InNb<sub>6</sub>Si (space group Pm-3, cubic) / r2SCAN / states at the Fermi level: 1.30 per eV per atom
Ba2MnPt4Ga3 (space group P-4m2) / r2SCAN / sizes of spin moments (with spin-orbit coupling, Mn): 4.11 μB